First-principles data

- HfSiC2 (space group R3m), +1% uniaxial strain along [0001]: rSCAN (remark: doubtful) hole mass (harmonic mean over directions) 1.122 m_e
- TiRu<sub>3</sub> (space group I4/mmm): PBE+SOC volume 14.3 Å³ per atom